Computed values

crystal & space group & case & method & result \\
\hline
Ta (tantalum) & Im-3m, No. 229 & in tension along [100], other stresses relaxed & RPBE & true axial stress σt under 15% tensile strain 12.2 GPa; true axial stress σt under 16.6% tensile strain 12.4 GPa; true axial stress σt under 17.5% tensile strain 12.3 GPa; true axial stress σt under 18.1% tensile strain 12.1 GPa; true axial stress σt under 18.8% tensile strain 11.7 GPa; true axial stress σt under 20% tensile strain 10.9 GPa \\
Si & Fd-3m & under a constant hydrostatic pressure of 4 GPa, in tension along [111], other stresses relaxed, stress and strain counted from the hydrostatic state & PBEsol & true axial stress σt under 15% tensile strain 22.6 GPa; true axial stress σt under 17.5% tensile strain 23.9 GPa; true axial stress σt under 20% tensile strain 24.4 GPa; true axial stress σt under 22.5% tensile strain 24.3 GPa; true axial stress σt under 25% tensile strain 23.7 GPa \\